DFT results

* Pd11 Zr6 [C2/m]: r²SCAN average volume per atom 17.4 Å³ per atom
* Au2 Lu1 [I4/mmm], nonmagnetic calculation: r²SCAN+rVV10 average volume per atom 19.4 Å³ per atom